Computed values

## Mg3ZrSc2Pd6 [Immm]
HISS results
electronic DOS in a window of about ±0.4 eV centered on the Fermi energy: 0.466 states/eV per atom

## TaNb3V4Al4 [Pmm2], +0.5% biaxial strain in the (001) plane
r2SCAN meta-GGA results
electronic DOS in a window of about ±0.4 eV centered on the Fermi energy: 0.816 states/eV per atom
total energy per atom referenced to zero strain: 0.757 meV per atom
avg. in-plane stress (+ = tension): 1.543 GPa

## ordered Hf$_{0.5}$Ti$_{0.5}$Pd$_{3}$Zn$_{2}$ [I4/mmm, no. 139]
HSE06 hybrid DFT results
electronic DOS in a window of about ±0.4 eV centered on the Fermi energy: 0.416 states/eV per atom
highest zone-center phonon frequency of the computed cell: 247.1 cm^-1

## PtB [I4/mmm, no. 139]
AM05 results
electronic DOS in a window of about ±0.4 eV centered on the Fermi energy: 0.112 states/eV per atom

## LaCoGe [P4/nmm, no. 129]
HSE06 hybrid DFT results
electronic DOS in a window of about ±0.4 eV centered on the Fermi energy: 0.286 states/eV per atom
spin polarization P close to the Fermi level: -3.72 %
largest single-site spin moment (m$_{max}$): 1.952 μB

## Ti4Bi2Sb5As [Amm2]
r2SCAN meta-GGA results
electronic DOS in a window of about ±0.4 eV centered on the Fermi energy: 0.392 states/eV per atom
highest zone-center phonon frequency of the computed cell: 271.6 cm^-1
ΔH$_{mix}$ relative to Ti$_{2}$BiSb$_{3}$ (Fmm2) and Ti$_{2}$BiAs$_{3}$ (Fmm2): 10.44 meV per atom

## Co2Pt8ZnCd [I4/mmm], at 10 GPa
HSE06 hybrid DFT results
electronic DOS in a window of about ±0.4 eV centered on the Fermi energy: 0.350 states/eV per atom
spin polarization P close to the Fermi level: -4.23 %
largest single-site spin moment (m$_{max}$): 2.411 μB

## RhSn2 [I4/mcm]
TM results
remark: doubtful
electronic DOS in a window of about ±0.4 eV centered on the Fermi energy: 0.389 states/eV per atom

## BaMgAu$_{2}$Zn [F222, no. 22]
optPBE-vdW results
electronic DOS in a window of about ±0.4 eV centered on the Fermi energy: 0.451 states/eV per atom

## Nb$_{3}$Al$_{3}$Si$_{2}$C$_{4}$ [P-3m1, no. 164]
HSE06 hybrid DFT results
electronic DOS in a window of about ±0.4 eV centered on the Fermi energy: 0.254 states/eV per atom
G$_{Hill}$: 81.35 GPa
Hill-averaged Young's modulus: 213.1 GPa
C11: 362.9 GPa
C12: 111.7 GPa
C13: 100.3 GPa

## V4Si3Ge [R3]
r2SCAN meta-GGA results
electronic DOS in a window of about ±0.4 eV centered on the Fermi energy: 0.551 states/eV per atom
highest zone-center phonon frequency of the computed cell: 460.2 cm^-1
ΔH$_{mix}$ relative to VGe (P213) and VSi (P213): 8.186 meV per atom

## Ni$_{5}$PtB$_{6}$ [Cm, no. 8]
r2SCAN meta-GGA results
electronic DOS in a window of about ±0.4 eV centered on the Fermi energy: 0.273 states/eV per atom